First-principles data

rev-vdW-DF2 run on In7GaS8 [Cm, #8] finished: mean atomic volume = 25.8 A^3/atom
MS-PBEl run on La2AgSi2 [C2/m, #12] finished: calculated energy gap = 0.00 eV
HSE run on Mn2VS4 [C2/m], (110) surface, 9.2 Å film (remark: doubtful: it includes the strain energy of another functional's geometry) finished: surface formation energy = 0.49 J/m2
rVV10 run on TiPt4Se5Te5 [P3m1, #156], neutral missing Te atom (site 3 of 5), 45-atom cell finished: near-Fermi-level density of states (DOS, window half-width ≈ 0.4 eV) = 0.456 states/eV per atom, spin polarisation of the electronic states near the Fermi level = 7.81 %, maximum atom-resolved spin moment = 0.169 Bohr magnetons
WC run on Zr2TaGe2 [P4/mbm], (100) surface, 3.5 Å film (remark: doubtful: it includes the strain energy of another functional's geometry) finished: surface formation energy = 2.51 J/m2
r2SCAN+SOC run on Pd2AuAgSn4 [P2/m, #10], neutral Au on the Pd site (next to 2 Au and 6 Sn), 32-atom cell finished: near-Fermi-level density of states (DOS, window half-width ≈ 0.4 eV) = 0.337 states/eV per atom
r²SCAN run on LaRhIn [P-62m, #189], (10-10) surface plane, 19.6 Å film finished: near-Fermi-level density of states (DOS, window half-width ≈ 0.2 eV) = 0.684 states/eV per atom
HSE run on BaSrPtO3 [C2/m], P substituting for O (site 2 of 3), 1 in 18 (remark: doubtful: the cell isn't fully relaxed) finished: calculated maximum bandgap in the neighbourhood of the Fermi energy = 1.028 eV, calculated gap between the highest occupied and lowest unoccupied levels = 1.028 eV, net spin magnetization integrated over the cell = 1 Bohr magnetons, maximum atom-resolved spin moment = 0.335 Bohr magnetons